Calculated properties

Q: What does PBEsol on HSE06 geometries give for La on Zr's site next to Ta on Zr's site in monoclinic ZrO2 [P21/c] (charge -1, spin 1/2, about C1 symmetry, nucleus: Zr with 7 O at 2.02 to 2.29 Å, 3.96 Å from the atom with the most spin) (remark: hardly checked against measurements for such a metal; the isotropic part is numerically unsure by about 3 MHz; the isotropic part lacks core polarization)?
A: The isotropic ⁹¹Zr hyperfine coupling a is 7.33 MHz.